Simulation summary

## Ge(110), with one H on each top Ge atom, etch step (*Ge)(*GeH)2Ge(OH) + H2O(g) + NH3(g) → (*GeH)2Ge(OH)2 + *GeH + NH3(g) (H2O breaking the Ge-Ge back bond, with NH3 as the proton's relay), 1.36 nm² cell
RPBE//r²SCAN+rVV10 results
remark: not checked against measurements
co-adsorption energy of the two reactant molecules (negative if bound): -0.34 eV
ΣE(isolated products) − ΣE(isolated reactants): 0.55 eV
energy of the adsorbed products relative to the separated reactants: 0.56 eV
E_des of the gaseous product: -0.01 eV

## gallium zinc oxide (amorphous, 1 Ga per 5 Zn), Ga atom (bonded to 4 O; 3.52 Å from the defect) at interstitial H (charge -1; as a hydroxyl; nearest metals Zn at 2.3 Å, Zn at 2.5 Å, Zn at 2.8 Å, Zn at 3.0 Å and Zn at 3.4 Å)
DFT (r2SCAN) results
remark: not checked against measurements; a learned potential made the glass; metals trap two of the electrons, and in HSE06 such forms are almost never as stable as charge +1; includes a lasting rearrangement of the glass; without the cell's charged background, about 0.2 eV higher per unit of positive charge; with the core hole its sign may differ
initial-state contribution to the Ga 1s binding energy shift from the average over Ga atoms in the defect-free film: -0.26 eV
initial-state gallium 1s core-electron binding energy minus that of the same atom without the defect: 0.01 eV

## (110)-oriented molybdenum with 14.3 × 10¹⁴ hydrogen atoms/cm² added to its bare surface, recoil ejection of H from the surface, kick along the outward normal to the H atom, which has 3 H-Mo bonds to the surface and is outermost, 0.84 nm² cell at 0 K
PBEsol on r²SCAN geometries results
remark: the same calculation in r2SCAN missed its lab check on differences between elements' cohesive energies
unrelaxed removal energy of neutral H (all atoms fixed): 3.25 eV

## LaCl3(10-10), reaction La* + 3 Cl* + 3 H2O(g) → La vacancy + La(OH)3(g) + 3 HCl(g) at a top La atom (originally bonded to 8 Cl), 1.96 nm² cell
rev-vdW-DF2//r²SCAN+rVV10 results
remark: r2SCAN+rVV10 missed its lab check on which materials etch
overall reaction energy per atom removed: 6.28 eV